Computed values

m-ZrO2, Ga_Zr, charge +2, spin 3/2, about C1 symmetry, nucleus: O with 3 Zr at 2.06 to 2.14 Å, 4.72 Å from the atom with the most spin; DFT-HSE06 (remark: a lower, rearranged state exists); p-orbital spin population in the atom's PAW sphere 0.056 electrons
baddeleyite-type HfO2, Ba_Hf–Ta_Hf center, charge 0, spin 1/2, about C1 symmetry, nucleus: O with 1 O at 2.04 Å and 4 Hf at 2.13 to 2.77 Å, with the most spin; DFT-HSE06 (remark: this charge is never the stable one); p-orbital spin population in the atom's PAW sphere 0.457 electrons
monoclinic Ga2O3, Ca_Ga–V_O center, charge 0, spin 1/2, on the O site with 3 Ga at a mean 1.91 Å and the Ga site with 6 O at a mean 2.00 Å, about C1 symmetry, nucleus: O with 3 Ga at 1.83 to 1.96 Å, 3.26 Å from the atom with the most spin; DFT-HSE06 (remark: this charge is never the stable one); p-orbital spin population in the atom's PAW sphere 0.009 electrons